First-principles data

rSCAN run on Al2Ga2As3Sb in Pmm2 finished: electron band mass = 0.15 m_e
LDA run on ScGaAlInO6 in R3 finished: electron band mass = 0.37 m_e
r²SCAN run on Sc3InGa2N6 in P2/m finished: electron band mass = 0.35 m_e
PBE+D3 run on Cd3HgZn2Te6 in P1 finished: electron band mass = 0.05 m_e
LDA run on SnSSe in P3m1, two-dimensional (2D) nanosheet, thickness 1 layer finished: electron band mass = 0.32 m_e
PBE+D3(BJ) run on ordered Ba0.5Sr0.5O in P4/mmm finished: electron band mass = 0.50 m_e
AM05 run on InGa2AlO6 in R3 finished: electron band mass = 0.23 m_e
LDA run on InGa5Te6 in Cm finished: electron band mass = 0.12 m_e
rev-vdW-DF2 run on PbNiI4 in C2/m, sheet, 2 layers (remark: doubtful) finished: electron band mass = 1.24 m_e
r²SCAN run on Cd3ZnTe2Se2 in Amm2 finished: electron band mass = 0.10 m_e
r²SCAN run on ordered SnSe0.25S0.75 in Pm finished: electron band mass = 0.23 m_e
PBE+D3(BJ) run on PbO in Pmn2_1, two-dimensional (2D) nanosheet, 4L (remark: doubtful) finished: electron band mass = 0.27 m_e